MgPt2Si2 (space group #12), (010) facet, 10.3 Å film
functional: DFT (r2SCAN)
electron work function: 4.4 eV

NiCu8 (space group #139), (001) facet, 7.1 Å film
functional: N12
electron work function: 4.2 eV

Au2Ag6Sb (space group #71), (010) facet, 8.7 Å film
functional: r2SCAN+rVV10
electron work function: 4.2 eV

CeSi2 (space group I41/amd), (110) surface, 5.7 Å film
functional: DFT-PBEsol
electron work function: 3.7 eV

Ta4ZnGaC2 (space group #187), (11-20) facet, 7.7 Å film
functional: optB88-vdW
electron work function: 4.1 eV

RhNi (space group I41/amd), (100) surface, 9.0 Å film
functional: DFT (LDA)
electron work function: 5.4 eV

YScCr2O8 (space group #119), (100) facet, 10.4 Å film
functional: DFT-PBEsol
electron work function: 5.0 eV

ordered InSe0.5S0.5, neutral V_{In} (next to 1 In, 2 S and 1 Se) in a sheet, 32-atom cell
functional: DFT (r2SCAN)
remark: doubtful
electron work function: 6.2 eV

ScHfSn (space group #129), (100) facet, 8.4 Å film
functional: DFT (r2SCAN)
electron work function: 3.8 eV

Sb3Se4 (space group #12), 2D slab, 2 layers
functional: r2SCAN+D3(BJ)
electron work function: 4.6 eV

Y5PdTe4 (space group #87), (100) facet, 9.5 Å film
functional: r2SCAN+SOC
electron work function: 3.0 eV

TiSe2 (space group #194), 2D slab, 2 layers
functional: DFT (LDA)
remark: doubtful
electron work function: 5.9 eV